With r²SCAN with HSE06 band edges, we obtain for the point defect Be_Y in bixbyite yttrium oxide (substitutional 8a site bonded to 6 O, mean bond length at the site 2.28 Å, atoms exchanged with the pure elemental phases) (remark: not checked against measurements) an E_form (E_F at midgap) of 5.50 eV and a most stable charge state with the Fermi level at midgap of -1 e.